DFT results

formula & space group & method & formation enthalpy [eV/atom] \\
\hline
MgHg3Te4 & P-4m2 & DFT-PBEsol & -0.3 \\
HfNi4Al3 & P4/mmm & PET-OMat-S (machine-learned potential) & -0.6 \\
HfAu4Zn3 & P4/mmm & PET-OMAD-S (machine-learned potential) & -0.3 \\
RhSn & P213 & PET-OMat-S (machine-learned potential) & -0.4 \\